harmonic transition-state theory on RPBE//rev-vdW-DF2 predicts that the loss of one I atom from adsorbed Al(CH3)3I to the Mo(110) surface, leaving Al(CH3)3* and I* (remark: an adsorbate has partly split; a pose with a barely broken bond is lower; further bonds break past the saddle) has a base-10 logarithm of the forward reaction rate constant in s⁻¹ at 200 °C of 12.1, a base-10 logarithm of the forward reaction rate constant in s⁻¹ at 300 °C of 12.3 and a base-10 logarithm of the forward reaction rate constant in s⁻¹ at 400 °C of 12.4. harmonic transition-state theory on rev-vdW-DF2 predicts that the reaction Ru(tmm)(CO)3* → Ru(CO)3* + tmm* on Ru(10-15) (tmm: trimethylenemethane) (remark: this method missed its lab check on barriers; an earlier saddle may be higher; it probably has a faster way to split; no saddle was found on the path) has a base-10 logarithm of the forward reaction rate constant in s⁻¹ at 200 °C of 12.3, a base-10 logarithm of the forward reaction rate constant in s⁻¹ at 300 °C of 12.7, a base-10 logarithm of the forward reaction rate constant in s⁻¹ at 400 °C of 12.9, a log10 of the reverse rate constant in s⁻¹ at 300 °C, per site at unit coverages of 4.7 and a base-10 logarithm of the reactive sticking coefficient at 300 °C of 0.0.